DFT results

- tetragonal BiSr4PO (space group No. 107): r²SCAN+rVV10 rms displacement at 298 K (O, c) 0.113 Å, rms displacement at 298 K (O, perpendicular to c) 0.085 Å